Calculated properties

barium silver tin sulfide (BaAg<sub>2</sub>SnS<sub>4</sub>) [I222], under biaxial strain of +1% in the (001) plane | WC | directional harmonic mean hole mass ⟨1/m<sub>h</sub>*⟩⁻¹ 0.437 m_e